Computed values

- α-cristobalite SiO₂(101) surface with 4.9 single silanol groups per nm², band of the bend of OH bonded to Si (mixed with the Si-O stretch of OH bonded to Si; motion of the slab's own bonds; 3 modes per cell) at the reacting site after the step O-SiMe3* + HfCl4 → O-HfCl3* + SiMe3Cl (earlier: SiMe3(NMe2) binds at O-H and loses NMe2 as HNMe2), A_cell = 1.6 nm²: PBEsol (remark: not checked against measurements; the product may have lower forms; less sure, as it couples to atoms that were held; rough, from few k-points) I_IR per cell (in-plane, x + y) 490 km/mol